Computed values

HSE06 run on Li/Sc co-substituted wurtzite ZnO with cation-site fractions of 8.33% Li and 8.33% Sc, fully relaxed, single Zn₄₀Li₄Sc₄O₄₈ SQS (remark: this method missed its lab check) finished: theoretical energy band gap (counting any defect levels) = 2.74 eV
r2SCAN run on monoclinic ZrO₂, space group P21/c, with Al on 12.5% and W on 6.25% of cation sites, fully relaxed, single Zr₂₆Al₄W₂O₆₄ SQS (remark: not checked against measurements) finished: theoretical energy band gap (counting any defect levels) = 3.07 eV
HSE06 on r²SCAN+rVV10 geometries run on wurtzite GaN with Y on 41.7% of the cation sites, stress-free, one quasi-random Ga28Y20N48 cell, lowest unconstrained path found for polarization reversal in 48 formula units finished: theoretical energy band gap (at the transition state) = 2.71 eV
HSE06 on r²SCAN+rVV10 geometries run on t-phase (P42/nmc) ZrO₂ with Sn dopants on 6.25% of cation sites and non-charge-compensating vacancies on 1.56% of O sites, fully relaxed, single Zr₃₀Sn₂O₆₃ SQS (remark: not checked against measurements) finished: theoretical energy band gap (counting any defect levels) = 3.86 eV
HSE06 on r²SCAN+rVV10 geometries run on polar orthorhombic ZrO₂ (space group 29) with cation-site Mn at 6.25% and compensating O vacancies on 3.12% of the O sublattice, fully relaxed, single Zr₃₀Mn₂O₆₂ SQS (remark: not checked against measurements) finished: theoretical energy band gap (counting any defect levels) = 3.50 eV
DD-PBE0 on r²SCAN+rVV10 geometries run on perovskite CaTiO3 with 1 Mg for Ti and 1 O vacancy in 8 formula units, lowest arrangement found, stress-free, space group P1 (remark: not checked against measurements) finished: theoretical energy band gap = 3.97 eV
HSE06 on r²SCAN+rVV10 geometries run on Hf₀.₅Zr₀.₅O₂, tetragonal, S.G. P42/nmc, 12.5% of cation sites occupied by Ce, epitaxial constraint: polar phase (111), biaxial strain +2%, orientation of lowest energy for this phase, 1 SQS, Hf₁₄Zr₁₄Ce₄O₆₄ (remark: not checked against measurements; the tetragonal cell is distorted, and is tetragonal only on average) finished: theoretical energy band gap (counting any defect levels) = 3.91 eV
HSE06 on r²SCAN+rVV10 geometries run on layered hexagonal (held flat) Al0.83Sc0.17N with Lu on 4.17% of the cation sites, stress-free, one quasi-random Al38Sc8Lu2N48 cell (remark: this method missed its lab check) finished: theoretical energy band gap (counting any defect levels) = 3.35 eV
rev-vdW-DF2 with spin-orbit coupling run on monolayer H-MoTe2 on a polar monolayer of α-In2Se3, 2×2 on √3×√3 cells, rotated by 30°, the polar layer strained to fit, the polar layer's dipole towards H-MoTe2, which lies on its fourfold side (remark: not checked against measurements) finished: theoretical energy band gap = 0.62 eV
HSE06 on r²SCAN+rVV10 geometries run on Ca-substituted perovskite SrTiO₃ (4 Ca on Sr sites per 8 formula units), one quasi-random cell, (001) film at -1% biaxial strain, space group Pm (remark: not checked against measurements; for one orientation of the dopants) finished: theoretical energy band gap = 3.71 eV
HSE06 on r²SCAN+rVV10 geometries run on polar orthorhombic (Pca21) Hf0.5Zr0.5O2 with Mg on 3.12% of the cation sites and compensating vacancies on 1.56% of the O sites, (001) film at 0% biaxial strain, one quasi-random Zr16Hf15MgO63 cell, uniform polarization reversal with oxygen crossing the cation planes, through Pbcm finished: theoretical energy band gap (at the transition state) = 5.03 eV
r²SCAN+rVV10 run on tetragonal P42/nmc phase of HfO₂ with Y on 6.25% of the cation sublattice, 1.56% of O sites vacant for charge compensation and a further 3.12% vacant without compensation, fully relaxed, single Hf₃₀Y₂O₆₁ SQS (remark: not checked against measurements) finished: theoretical energy band gap (counting any defect levels) = 1.34 eV
HSE06 run on tetragonal (P42/nmc) Hf0.75Zr0.25O2 with Al on 12.5% of the cation sites and compensating vacancies on 3.12% of the O sites, stress-free, one quasi-random Hf21Zr7Al4O62 cell (remark: not checked against measurements; the tetragonal cell is distorted, and is tetragonal only on average) finished: theoretical energy band gap (counting any defect levels) = 5.72 eV
HSE06 run on Mg/Zr co-substituted wurtzite GaN with cation-site fractions of 25% Mg and 25% Zr, fully relaxed, single Ga₂₄Mg₁₂Zr₁₂N₄₈ SQS (remark: this method missed its lab check) finished: theoretical energy band gap (counting any defect levels) = 2.98 eV
r2SCAN run on ZrO₂ with the monoclinic P21/c structure, Y acceptors on 6.25% of the cation sublattice, O-site vacancies (1.56%) providing charge compensation, epitaxial constraint: polar phase (001), biaxial strain +2%, orientation of lowest energy for this phase, 1 SQS, Zr₃₀Y₂O₆₃ (remark: not checked against measurements) finished: theoretical energy band gap (counting any defect levels) = 4.08 eV
LDA run on ZrO₂ with the monoclinic P21/c structure, La acceptors on 6.25% of the cation sublattice, O-site vacancies (1.56%) providing charge compensation, epitaxial constraint: polar phase (001), biaxial strain 0%, orientation of lowest energy for this phase, 1 SQS, Zr₃₀La₂O₆₃ (remark: not checked against measurements) finished: theoretical energy band gap (counting any defect levels) = 3.48 eV